1. SrLaAuS₃ (space group Cmcm): r2SCAN (remark: has imaginary modes; without LO-TO splitting) top zone-centre optical mode 283 cm-1